cubic BiBO3 (P2_13) / DD-RSH-CAM with spin-orbit coupling / theoretical DD-RSH-CAM minimum direct gap minus fundamental gap 0.32 eV
triclinic Hg2SbF6 (P-1) / DD-RSH-CAM with spin-orbit coupling / theoretical DD-RSH-CAM minimum direct gap minus fundamental gap 0.22 eV
orthorhombic ordered Sc0.5Ga0.5N (Pna2_1) / DD-RSH-CAM with spin-orbit coupling / theoretical DD-RSH-CAM minimum direct gap minus fundamental gap 0.00 eV
TlNbF6 (R-3) / DD-RSH-CAM with spin-orbit coupling / theoretical DD-RSH-CAM minimum direct gap minus fundamental gap 0.00 eV